DFT-PBEsol predicts that the band of the rock of CH3 bonded to N (the highest in wavenumber of 4 such; 3 modes per cell) at the reacting site after the step C-H* + Hf(NMe2)4 → C-Hf(NMe2)3* + HNMe2 on diamond(111), with one H on each top C atom (0.9 nm² cell) (remark: the product may have lower forms) has a harmonic wavenumber (intensity-weighted mean) of 1227 cm-1. r2SCAN+rVV10 predicts that the reaction In-O-H* + SiCl4 → In-O-SiCl3* + HCl (next cycle's ligand exchange; following O-H* + InMe3 → O-InMe2* + CH4 and then O-InMe2* + H2O → O-InMe(OH)* + CH4 and then O-InMe(OH)* + H2O → O-In(OH)2* + CH4; the grafted In is bonded to one O and one OH of the surface) on hydroxylated α-cristobalite SiO₂(101) (single silanols, 4.9 OH/nm²) (lateral cell size 1.63 nm²) (remark: other bonds change too; the starting surface has a lower form) has a highest occupied level of the slab (after the step, with any gaseous product gone, relative to vacuum) of -7.95 eV, a lowest unoccupied level of the slab (after the step, with any gaseous product gone, relative to vacuum) of -2.81 eV and a change in the cell's outward dipole (after the step, with any gaseous product gone, from the surface before the step) of -0.16 e Å.